Simulation summary

According to PET-MAD-S 1.6 (machine-learned potential), monoclinic Au-Cu-Sn compound Au3CuSn4 (space group C2/m, monoclinic) has an atomic volume of 21.9 Å³ per atom. According to DFT (PBEsol), substitutional aluminum on the zinc site (Al_Zn) in tetragonal beryllium zinc oxide BeZnO2 (space group I-42d, tetragonal) (1 in every 8 substituted) has a unit cell dimension a of 4.255 Å, a lattice parameter c of 8.008 Å, an avg. dopant–NN distance (4 neighbors) of 1.828 Å and a change in cell volume per atom of 0.708 %.